Simulation summary

r2SCAN meta-GGA gives tetragonal Fe4Hf5In in P4/mmm a Hf 5d partial density of states at the Fermi level per eV per Hf atom of 0.47, a Fe 3d partial density of states at the Fermi level per eV per Fe atom of 0.37, an In 5s partial density of states at the Fermi level per eV per In atom of 0.014 and an In 5p partial density of states at the Fermi level per eV per In atom of 0.20.

r2SCAN meta-GGA gives orthorhombic BNiPt2 in Pnma a Ni 3d partial density of states at the Fermi level per eV per Ni atom of 1.19, a Pt 5d partial density of states at the Fermi level per eV per Pt atom of 0.40 and a B 2p partial density of states at the Fermi level per eV per B atom of 0.15.

r2SCAN meta-GGA gives monoclinic Mn2N2PSr in P2_1 a Sr 4d partial density of states at the Fermi level per eV per Sr atom of 0.077, a Mn 3d partial density of states at the Fermi level per eV per Mn atom of 0.37, a P 3p partial density of states at the Fermi level per eV per P atom of 0.079 and a N 2p partial density of states at the Fermi level per eV per N atom of 0.075.